Within GGA-PBEsol, monoclinic Ca$_{5}$As$_{4}$P$_{4}$ (space group C2/m, no. 12) (remark: without LO-TO splitting) is found to have a highest-frequency Γ mode without LO–TO splitting of 458 cm⁻¹.

Within r²SCAN, the (11$\bar{2}$0) surface plane of rhombohedral Mn-Fe-Ni compound MnFeNi$_{2}$ (space group R3m, no. 160) (7.3 Å film) (remark: doubtful) is found to have a specific surface energy of 2.01 J/m2.